Simulation summary

[r²SCAN+U+rVV10] monoclinic Ge3VCl9 (space group #9): ⟨q_Bader⟩(Ge) = 1.17 e, ⟨q_Bader⟩(V) = 1.75 e, ⟨q_Bader⟩(Cl) = -0.58 e
[DFT (r2SCAN)] orthorhombic Y2RhB6 (space group #55): ⟨q_Bader⟩(Y) = 1.73 e, ⟨q_Bader⟩(Rh) = -0.21 e, ⟨q_Bader⟩(B) = -0.54 e
[DFT (r2SCAN)] tetragonal Ca3MgIn12 (space group #123): ⟨q_Bader⟩(Ca) = 1.30 e, ⟨q_Bader⟩(Mg) = 1.48 e, ⟨q_Bader⟩(In) = -0.45 e
[DFT (r2SCAN)] tetragonal RhPdPt2 (space group #123): ⟨q_Bader⟩(Rh) = 0.26 e, ⟨q_Bader⟩(Pd) = 0.10 e, ⟨q_Bader⟩(Pt) = -0.18 e
[r²SCAN+rVV10] rhombohedral RbBr2Cl (space group #160): ⟨q_Bader⟩(Rb) = 0.88 e, ⟨q_Bader⟩(Br) = -0.18 e, ⟨q_Bader⟩(Cl) = -0.52 e
[DFT (r2SCAN)] CoNi3 (space group Pmm2): ⟨q_Bader⟩(Co) = 0.18 e, ⟨q_Bader⟩(Ni) = -0.06 e
[DFT (r2SCAN)] orthorhombic BaMg2Ga6 (space group #71): ⟨q_Bader⟩(Ba) = 1.25 e, ⟨q_Bader⟩(Mg) = 1.56 e, ⟨q_Bader⟩(Ga) = -0.73 e
[r²SCAN+rVV10] monoclinic Ba3Al2Te6 (space group #15): ⟨q_Bader⟩(Ba) = 1.44 e, ⟨q_Bader⟩(Al) = 2.01 e, ⟨q_Bader⟩(Te) = -1.39 e
[DFT (r2SCAN)] triclinic lanthanum aluminate (space group #2): ⟨q_Bader⟩(La) = 2.19 e, ⟨q_Bader⟩(Al) = 2.56 e, ⟨q_Bader⟩(O) = -1.58 e
[r²SCAN+U] monoclinic BaCoPuO5 (space group #15): ⟨q_Bader⟩(Ba) = 1.63 e, ⟨q_Bader⟩(Co) = 1.39 e, ⟨q_Bader⟩(Pu) = 2.68 e, ⟨q_Bader⟩(O) = -1.14 e
[DFT (r2SCAN)] monoclinic HfZrFe (space group #12): ⟨q_Bader⟩(Hf) = 0.94 e, ⟨q_Bader⟩(Zr) = 0.74 e, ⟨q_Bader⟩(Fe) = -1.67 e
[DFT (r2SCAN)] orthorhombic Ba3InGaGe2 (space group #44): ⟨q_Bader⟩(Ba) = 1.19 e, ⟨q_Bader⟩(In) = -0.39 e, ⟨q_Bader⟩(Ga) = -0.48 e, ⟨q_Bader⟩(Ge) = -1.34 e
[DFT (r2SCAN)] monoclinic Na3Tb2BiS6 (space group #12): ⟨q_Bader⟩(Na) = 0.87 e, ⟨q_Bader⟩(Tb) = 1.96 e, ⟨q_Bader⟩(Bi) = 1.39 e, ⟨q_Bader⟩(S) = -1.32 e
[r²SCAN+rVV10] orthorhombic Ba3RhZn (space group #59): ⟨q_Bader⟩(Ba) = 0.91 e, ⟨q_Bader⟩(Rh) = -1.76 e, ⟨q_Bader⟩(Zn) = -0.96 e
[DFT (r2SCAN)] triclinic Ag7NbS6 (space group #1): ⟨q_Bader⟩(Ag) = 0.40 e, ⟨q_Bader⟩(Nb) = 1.87 e, ⟨q_Bader⟩(S) = -0.77 e
[DFT (r2SCAN)] tetragonal NiPt6Sn (space group #123): ⟨q_Bader⟩(Ni) = 0.65 e, ⟨q_Bader⟩(Pt) = -0.31 e, ⟨q_Bader⟩(Sn) = 1.24 e
[DFT (r2SCAN)] rhombohedral Mg16PdAl12 (space group #160): ⟨q_Bader⟩(Mg) = 1.39 e, ⟨q_Bader⟩(Pd) = -1.89 e, ⟨q_Bader⟩(Al) = -1.70 e
[DFT (r2SCAN)] monoclinic TiRhZn2 (space group #11): ⟨q_Bader⟩(Ti) = 1.43 e, ⟨q_Bader⟩(Rh) = -1.21 e, ⟨q_Bader⟩(Zn) = -0.11 e
[DFT (r2SCAN)] tetragonal Co2NiSi (space group #119): ⟨q_Bader⟩(Co) = -0.02 e, ⟨q_Bader⟩(Ni) = -0.24 e, ⟨q_Bader⟩(Si) = 0.29 e
[DFT (r2SCAN)] tetragonal Sc2IrAl (space group #123): ⟨q_Bader⟩(Sc) = 1.50 e, ⟨q_Bader⟩(Ir) = -2.07 e, ⟨q_Bader⟩(Al) = -0.94 e
[DFT (r2SCAN)] tetragonal KRu2P2 (space group #139): ⟨q_Bader⟩(K) = 0.80 e, ⟨q_Bader⟩(Ru) = -0.02 e, ⟨q_Bader⟩(P) = -0.39 e
[r²SCAN+rVV10] monoclinic RuSiON5H12F7 (space group #7): ⟨q_Bader⟩(Ru) = 1.65 e, ⟨q_Bader⟩(Si) = 3.41 e, ⟨q_Bader⟩(O) = -0.37 e, ⟨q_Bader⟩(N) = -0.88 e, ⟨q_Bader⟩(H) = 0.47 e, ⟨q_Bader⟩(F) = -0.84 e
[DFT (r2SCAN)] monoclinic La3YRu2 (space group #12): ⟨q_Bader⟩(La) = 1.00 e, ⟨q_Bader⟩(Y) = 1.38 e, ⟨q_Bader⟩(Ru) = -2.19 e
[DFT (r2SCAN)] monoclinic La3Au3Zn (space group #12): ⟨q_Bader⟩(La) = 1.48 e, ⟨q_Bader⟩(Au) = -1.43 e, ⟨q_Bader⟩(Zn) = -0.14 e